Computed values

tetragonal (P42/nmc) Hf0.5Zr0.5O2 with V on 12.5% of the cation sites and N on 6.25% of the anion sites (stress-free, one quasi-random Hf14Zr14V4O60N4 cell) was studied in r2SCAN+rVV10 (remark: the tetragonal cell is distorted, and is tetragonal only on average), where its crystal volume per cation-sublattice site equals 33.29 Å³.
wurtzite Ga0.75Sc0.25N doped with 16.7% Lu on the cation sites (stress-free, single Ga28Sc12Lu8N48 special quasirandom structure, collective polarization reversal through the hexagonal-BN-like intermediate) was studied in r2SCAN+rVV10, where its transition-state volume per cation equals 24.56 Å³, its c/a at the transition state equals 1.309 and its computed VBM–CBM gap (at the transition state) equals 1.71 eV.
Within r2SCAN+rVV10, Sc- and F-doped o-HfO2 (Pca2₁), Sc on 12.5% of cation sites and F on 6.25% of anion sites (zero pressure, one Hf28Sc4O60F4 SQS) is found to have a crystal volume per cation-sublattice site of 33.15 Å³ and an average polar anion displacement relative to the fluorite structure of 0.284 Å.
Within r2SCAN+rVV10, B1-phase AlN with La occupying 8.33% of cation sites (zero pressure, one Al44La4N48 SQS) is found to have a crystal volume per cation-sublattice site of 18.73 Å³.
Within r2SCAN+rVV10, antipolar HfO2 (orthorhombic, Pbca, No. 61) with site occupancies of 6.25% Sc (cation) and 3.12% F (anion) (zero pressure, one Hf30Sc2O62F2 SQS) is found to have a crystal volume per cation-sublattice site of 32.89 Å³.
Within r2SCAN+rVV10, wurtzite GaN with La on 16.7% of the cation sites ((0001) film at 0% biaxial strain, one quasi-random Ga40La8N48 cell, uniform polarization reversal through the layered hexagonal structure) is found to have a transition-state volume per cation of 26.09 Å³, a c/a at the transition state of 1.657 and a computed VBM–CBM gap (at the transition state) of 1.33 eV.
wurtzite Al0.67Sc0.33N with Y on 4.17% of the cation sites (stress-free, one quasi-random Al30Sc16Y2N48 cell, lowest unconstrained path found for polarization reversal in 48 formula units) was studied in r2SCAN+rVV10, where its transition-state volume per cation equals 23.65 Å³, its c/a at the transition state equals 1.480 and its computed VBM–CBM gap (at the transition state) equals 2.78 eV.
polar orthorhombic (Pca21) Hf0.5Zr0.5O2 with Sc on 6.25% of the cation sites and compensating vacancies on 1.56% of the O sites ((111) film at +3% biaxial strain, one quasi-random Hf15Zr15Sc2O63 cell, lowest unconstrained path found for polarization reversal in 32 formula units) was studied in r2SCAN+rVV10, where its transition-state volume per cation equals 34.31 Å³ and its computed VBM–CBM gap (at the transition state) equals 4.22 eV.